Simulation summary

- Li3Ag3Au5 (Cm, monoclinic): PET-OMAD-S (machine-learned potential) enthalpy of formation -0.3 eV atom⁻¹
- LaCe2Sn3Bi6 (C2/m, monoclinic): PBEsol+SOC (remark: doubtful: it includes the strain energy of another functional's geometry) enthalpy of formation -0.5 eV atom⁻¹